DFT results

- RuCo2NiGe4 (Pm): GGA-PBEsol average distance from the Ru site to its 10 nearest neighbors 2.625 angstrom